* VMoP2 in P-3m1, (10-10) surface, 10.9 Å film: hybrid DFT (HSE06) calculated band gap 0.00 eV